Calculated properties

formula; symmetry; functional; result
SrBi2O4; C2/m; r2SCAN with spin–orbit coupling; "magnitude of the valence-band spin splitting 0.00 meV; valence-band spin-splitting coefficient α 0.00 eV Å; spin splitting of the conduction band 0.00 meV; conduction-band spin-splitting coefficient α 0.00 eV Å"
(VO)2(SeO3)3; P21/c; r2SCAN meta-GGA; "3d-projected electron count per V site in the occupied bands 2.9; occupied V 3d band centre relative to the VBM -3.49 eV; 4p-projected electron count per Se site in the occupied bands 2.0; occupied Se 4p band centre relative to the VBM -4.73 eV; 2p-projected electron count per O site in the occupied bands 4.8; occupied O 2p band centre relative to the VBM -2.68 eV"
RbNaMgO2; C2/c; r2SCAN meta-GGA; "principal component of the electric field gradient at the oxygen site -1.53 ×10²¹ V/m²; η_Q(O) 0.75; abs(C_Q) for O 0.947 MHz; highest NQR transition frequency for O 0.261 MHz"
C2H4CuN8O2; P-1; r2SCAN+rVV10; net magnetic moment μ 0.06 μB per atom